Computed values

* first intermediate of Si-N bond cleavage by H3PO4 in the silicon nitride cluster model SiF3-NHSiH3 in water, 1 further explicit water, etchant at 1 mol/L, associative path; at this point: adduct: ωB97M-V/SMD//B3LYP-D4 Wiberg bond index of the Si–N bond to the leaving group 0.81, IAO net charge q(Si) of the central atom 1.98 e, IAO partial charge of the leaving nitrogen atom -1.20 e, bond order (Wiberg) of the new Si–O linkage 0.42
* gas-phase oxygen atom transfer reaction RuCl4 + N2O → RuOCl4 + N2: PBE0-D3(BJ)//ωB97X-D3(BJ) (remark: the same calculation in ωB97M-V missed its lab check on transition metals' reaction enthalpies; a ground state's spin is unsure) H(products) − H(reactants) at 298 K -100.7 kJ mol⁻¹
* Zr-doped Cu(110) (one substitutional dopant, site 3.7 Å below the surface): RPBE on rescaled rev-vdW-DF2 geometries (remark: the same calculation in rev-vdW-DF2 missed its lab check on pure metals) substitution energy of Zr for Cu relative to bulk Zr and bulk Cu 0.43 eV
* lanthanum-substituted tetragonal HfO2 (P42/nmc) with a cation doping level of 12.5%, a compensating vacancy concentration of 3.12% of O sites and sequential dopant filling of adjacent cation layers parallel to (010) of the ferroelectric phase, stress-free, Hf28La4O62 cell: r²SCAN (remark: not checked against measurements; the tetragonal cell is distorted, and is tetragonal only on average) computed VBM–CBM gap (counting any defect levels) 4.3 eV
* gaseous MnCp(CO)2(PF3), name: dicarbonyl(cyclopentadienyl)(trifluorophosphine)manganese: ωB97X-D3(BJ) energy of zero-point vibrations 3.142 eV
* H12Si108 model of a-Si:H with 10% H, reaction Si-Si + HCl → Si-Cl + H-Si of one molecule with one Si-Si bond, at one 2.41 Å bond picked as typical, with the attacked Si bonded to 4 Si, and the leaving Si to 4 Si at angles of 90°, 107° and 118° to the bond: r2SCAN on r2SCAN+rVV10 geometries (remark: the same calculation in r2SCAN+rVV10 missed its lab check on reaction energies; a learned potential made the glass; some cells of the glass have a lower form) overall reaction energy from the free gas molecule and guest-free glass to the product (negative if downhill) -0.28 eV
* hydroxylated TiO2 (anatase) (001), 4.7 terminal OH/nm^2, reaction O-H* + TiI4 → O-TiI3* + HI (first ligand exchange), 1.28 nm² cell: r2SCAN+rVV10 d(Ti-O) of the new bond, product 1.71 Å
* fluorinated (-111) face of monoclinic-phase HfO2 carrying 18.3 fluorine atoms per square nanometer, surface Hf atom (bonded to 3 O and 4 F, and to C of the adsorbate; 2.2 Å below the adsorbate-free surface's top heavy atom) beside intact adsorbed AlEt3, coverage 0.76 per nm²: PBEsol ΔSCF on r2SCAN+rVV10 geometries (remark: its lab check passed, but had no case like this; the surface is metastable, as it has a lower form; partly dissociated, with a bond stretched by over 18%; a bond of the surface opens; less sure, as electrons probably drifted into a level that the hole pulls down; less sure for a transition metal in a compound) Hf 4f7/2 core-level shift with respect to the substrate line 0.53 eV
* bare CoSi2(111), ending in a Si-Co-Si trilayer, ordered monolayer of the thiol C18H38S (R-SH → RS* + ½ H2, R = octadecyl): BEEF-vdW on rev-vdW-DF2 geometries (remark: not checked against measurements; a small difference, which magnifies errors) incremental reaction energy per added molecule (3.28 → 4.10 nm⁻², negative if exothermic) -2.0 eV, incremental reaction energy per added molecule (4.10 → 5.47 nm⁻², negative if exothermic) 7.3 eV
* hexagonal SnAu (P6_3/mmc, no. 194), NiAs-type structure, in shear on (0001) along [1-100], other stresses relaxed: r²SCAN minimum eigenvalue of the acoustic tensor at 12.2% shear strain 7.2 GPa
* CHCHC* → CHCC* + H* elementary reaction on Si-terminated ZrSi2 ((021) facet, axes c < a < b): harmonic transition-state theory on rev-vdW-DF2 (remark: this method missed its lab check on barriers; a much lower path may exist) log10(kf/s⁻¹) at 200 °C -0.6, log10(kf/s⁻¹) at 300 °C 1.8, log10(kf/s⁻¹) at 400 °C 3.6, log10 of the reverse rate coefficient in s⁻¹ per surface site at 300 °C, for unit coverages of the reacting species 2.3
* HfO2(-111) (monoclinic, fluorinated surface, 18.3 F/nm²), reaction Hf(hfac)3* + F* → Hf vacancy + HfF(hfac)3(g) at a top Hf atom (originally bonded to 6 F; already out on the surface, 6.3 Å from its lattice site), in a rebuilt form of the surface, 1.31 nm² cell: r2SCAN+rVV10 (remark: not checked against measurements; crowded by its periodic images; the surface has many rebuilt forms, and lower ones may exist; the surface is metastable, as it has a lower form) E_des of the etch product 3.12 eV